Calculated properties

At the PBEsol level, Cu₅Zn₄Ga [P4/mmm, no. 123] (at the lattice parameters of Cu₅Zn₄Sn) shows an average DOS within approximately ±0.2 eV of the Fermi level of 0.256 states/eV per atom.
At the PBEsol level, ordered CdS₀.₆Se₀.₂Te₀.₂ [R3m, no. 160] (remark: doubtful) shows an average DOS within approximately ±0.2 eV of the Fermi level of 0.149 states/eV per atom.